Calculated properties

| Crystal | Space group | Functional | Remark | Result |
|---|---|---|---|---|
| La4BiSbSe2 | P2/m | r²SCAN | - | DOS within ~0.2 eV of EF 0.462 states/eV per atom; Voigt–Reuss–Hill shear modulus 34.14 GPa; Hill Young's modulus EH 86.32 GPa; Poisson's ratio (Voigt–Reuss–Hill average) 0.265; longitudinal sound speed in the polycrystalline material 3.980 km/s; aggregate shear-wave velocity VS 2.252 km/s |
| C1 Si2 Sn1 | Pmm2, orthorhombic | r²SCAN | doubtful: the average over energy may be far from the value at the Fermi level itself, and can even change the other way | DOS within ~0.2 eV of EF 0.396 states/eV per atom |